DFT results

[DFT (r2SCAN)] HoRhIn5 (space group P4/mmm): phonon energy below which half of the resistivity at 77 K lies = 10 meV
[DFT (r2SCAN)] Re₃N (space group P6̄m2): phonon energy below which half of the resistivity at 77 K lies = 19 meV
[PBEsol+SOC] maldonite (Au₂Bi): phonon energy below which half of the resistivity at 77 K lies = 5.2 meV
[DFT (r2SCAN)] LaRhSi₂ (space group Cmcm): phonon energy below which half of the resistivity at 77 K lies = 11 meV
[PBEsol+SOC] L12 LaPb3 (space group Pm-3m): phonon energy below which half of the resistivity at 77 K lies = 7.1 meV
[DFT (r2SCAN)] Nb₃Ru₄Cu (space group I4/mmm): phonon energy below which half of the resistivity at 77 K lies = 17 meV
[PBEsol+SOC] YPt₅Al₂ (space group I4/mmm): phonon energy below which half of the resistivity at 77 K lies = 11 meV
[DFT (r2SCAN)] Nb₇B₄C₄ (space group Immm): phonon energy below which half of the resistivity at 77 K lies = 19 meV
[DFT (r2SCAN)] ErOs2Si2 (space group I4/mmm): phonon energy below which half of the resistivity at 77 K lies = 12 meV
[DFT (r2SCAN)] Ti₆CN (space group P3̄1c): phonon energy below which half of the resistivity at 77 K lies = 18 meV
[DFT (r2SCAN)] Y₃PdPt₂In₃ (space group P6̄2m): phonon energy below which half of the resistivity at 77 K lies = 11 meV
[DFT (r2SCAN)] ScZrBi (space group P4/nmm): phonon energy below which half of the resistivity at 77 K lies = 11 meV
[DFT (r2SCAN)] Ba2Ru2As2N (space group C2/m): phonon energy below which half of the resistivity at 77 K lies = 13 meV
[DFT (r2SCAN)] La₂PtAuAl₆ (space group P4mm): phonon energy below which half of the resistivity at 77 K lies = 12 meV
[DFT (r2SCAN)] Ti₄C₃O (space group Cmmm): phonon energy below which half of the resistivity at 77 K lies = 27 meV
[DFT (r2SCAN)] SrNi2Si (space group Pmmn): phonon energy below which half of the resistivity at 77 K lies = 17 meV
[DFT-PBEsol] YRu4B4 (space group I41/acd): phonon energy below which half of the resistivity at 77 K lies = 16 meV
[DFT (r2SCAN)] Zr₅ZnSb₃ (space group P6₃/mcm): phonon energy below which half of the resistivity at 77 K lies = 14 meV
[DFT (r2SCAN)] Cu₂AlS₃ (space group Imm2): phonon energy below which half of the resistivity at 77 K lies = 11 meV
[DFT (r2SCAN)] Y₄Rh₇Sn₆ (space group Im3̄m): phonon energy below which half of the resistivity at 77 K lies = 12 meV
[DFT (r2SCAN)] BaSrGa₂Ge₂ (space group P6₃/mmc): phonon energy below which half of the resistivity at 77 K lies = 6.3 meV
[DFT (r2SCAN)] Ba4PdZn3 (space group Pmm2): phonon energy below which half of the resistivity at 77 K lies = 5.5 meV
[DFT (r2SCAN)] La₃Ru (space group Pnma): phonon energy below which half of the resistivity at 77 K lies = 6.3 meV
[PBEsol+SOC] LaIrP (space group I4₁md): phonon energy below which half of the resistivity at 77 K lies = 11 meV